Computed values

At the r²SCAN level, the 99Ru Mössbauer spectrum of Zr6RuIn2 in P-62m shows a Ru isomer shift relative to Ru metal of 0.22 mm/s, a nuclear quadrupole coupling constant of ruthenium of 1.26 mm/s, a Vzz(Ru) of 16.2 ×10²¹ V/m² and an EFG asymmetry parameter η at the Ru site of 0.00.
At the r²SCAN level, the 99Ru Mössbauer parameters of tetragonal Ru2InSn in P4/mmm shows a Ru isomer shift relative to Ru metal of -0.78 mm/s, a nuclear quadrupole coupling constant of ruthenium of -0.01 mm/s, a Vzz(Ru) of -0.138 ×10²¹ V/m² and an EFG asymmetry parameter η at the Ru site of 0.00.
At the r²SCAN level, the 99Ru Mössbauer parameters of tetragonal VRuRh2 in P4/mmm shows a Ru isomer shift relative to Ru metal of 0.01 mm/s, a nuclear quadrupole coupling constant of ruthenium of -0.14 mm/s, a Vzz(Ru) of -1.85 ×10²¹ V/m² and an EFG asymmetry parameter η at the Ru site of 0.00.
At the r²SCAN level, the 99Ru Mössbauer parameters of monoclinic Ca2RuP4 in P21/c shows a Ru isomer shift relative to Ru metal of -0.37 mm/s, a nuclear quadrupole coupling constant of ruthenium of 0.94 mm/s, a Vzz(Ru) of 12.2 ×10²¹ V/m² and an EFG asymmetry parameter η at the Ru site of 0.15.
At the r²SCAN level, the 99Ru Mössbauer parameters of monoclinic Ca2Ru2B2C in C2/m shows a Ru isomer shift relative to Ru metal of 0.10 mm/s, a nuclear quadrupole coupling constant of ruthenium of 0.71 mm/s, a Vzz(Ru) of 9.21 ×10²¹ V/m² and an EFG asymmetry parameter η at the Ru site of 0.06.
At the r²SCAN level, the 99Ru Mössbauer parameters of orthorhombic ZrTiRu in Imma shows a Ru isomer shift relative to Ru metal of 0.19 mm/s, a nuclear quadrupole coupling constant of ruthenium of -0.78 mm/s, a Vzz(Ru) of -10.0 ×10²¹ V/m² and an EFG asymmetry parameter η at the Ru site of 0.20.
According to r²SCAN, the 99Ru Mössbauer parameters of half-Heusler ZrRuSb has a Ru isomer shift relative to Ru metal of -0.27 mm/s and a nuclear quadrupole coupling constant of ruthenium of 0.00 mm/s.
At the r²SCAN level, the 99Ru Mössbauer parameters of rhombohedral RuPt in R-3m shows a Ru isomer shift relative to Ru metal of -0.06 mm/s, a nuclear quadrupole coupling constant of ruthenium of 0.10 mm/s, a Vzz(Ru) of 1.27 ×10²¹ V/m² and an EFG asymmetry parameter η at the Ru site of 0.00.